DFT results

Calculations on Mo(CO)6 adsorbed on a full inhibitor layer of acetic acid (bound by AcOH → C2H3O2* + ½ H2; 7.4 per nm²), less one molecule per cell, on pristine W(110) (1.48 nm² periodic slab model) with r2SCAN+rVV10 yield a closest O···H contact, O of the molecule to H of an inhibitor of 2.63 Å, a h(Mo) of the precursor above the uppermost heavy atom of the unperturbed layer of 4.4 Å and a net QTAIM (Bader) charge of the adsorbed species of -0.13 e.
With r2SCAN+rVV10, we obtain for RuO4 adsorbed on a full inhibitor layer of butylphosphonic acid (bound by BuPO3H2 → PC4H10O3* + ½ H2; 5.6 per nm²) on bare TiN(100) slab (1.78 nm² periodic slab model) (remark: the adsorbed precursor is ionized, so this holds only at about one per cell) a closest O···H contact, O of the molecule to H of an inhibitor of 2.27 Å, a h(Ru) of the precursor above the uppermost heavy atom of the unperturbed layer of 2.2 Å and a net QTAIM (Bader) charge of the adsorbed species of -0.48 e.